DFT results

We ran r2SCAN + dilute-defect thermodynamics on one extra Al atom in Al1 Ru1 in Pm3̄m, No. 221 (occupying a Ru site after displacing its Ru atom) (remark: not checked against measurements; may not be converged with the cell's size; may depend on the cell's size) and found that its effective defect formation energy in the stoichiometric compound at low temperature is 5.36 eV. We ran PBEsol + dilute-defect thermodynamics on one extra Sc atom in Al3 Sc1 in Pm3̄m, No. 221 (occupying an Al site after displacing its Al atom) (remark: not checked against measurements; may not be converged with the cell's size) and found that its effective defect formation energy in the stoichiometric compound at low temperature is 4.54 eV.